Computed values

With HSE06, we obtain for Nb4B3C2 in Cmcm, #63 (after r2SCAN structural relaxation, unit cell with c < a < b) a Sharvin conductance per unit area through the (111) plane of 0.408 ×10¹⁵ S/m².